iron aluminate spinel (+2.25% (001) biaxial strain, out-of-plane dimension fixed) was studied in PET-OMat-S (machine-learned potential), where its E(ε) − E(0) equals 11.66 meV per atom and its average in-plane normal stress (+ tensile, − compressive) equals 7.851 GPa. An isolated sheet of W2SeTe3 (uniaxial ΔL/L0 = +3% along the in-plane direction orthogonal to a shortest lattice vector) was studied in PET-OMat-S (machine-learned potential), where its E(ε) − E(0) equals 7.696 meV per atom and its in-plane uniaxial stress (+ tensile, − compressive) equals 2.295 N/m.